First-principles data

Task: estimate the r2SCAN+rVV10 result for CuPd(110) on Sc2O3(110) (remark: this method failed a lab check: a work of adhesion's change between two substrates).
Answer: work of separation 1.24 J/m², work of adhesion (at most twice the metal's surface energy) 1.24 J/m² and contact angle 111 degrees

Q: What does r2SCAN+rVV10 give for Pm-3m HfRu(111) on P63/mmc Al5C3N(0001) (remark: this method failed a lab check: work of separation)?
A: The work of separation is 2.39 J/m².

Task: estimate the r2SCAN+rVV10 result for P63/mmc PtSb(10-10) on R-3c AlF3(11-20) (remark: this method failed a lab check: work of separation).
Answer: work of separation 0.27 J/m²

Q: What does r2SCAN+rVV10 give for SrTiO3(100) (Pm-3m) on Cu2CdGeSe4(001) (I-42m)?
A: The work of separation is 0.85 J/m², the shortest distance across is 1.92 Å and the interface dipole is 0.10 eV.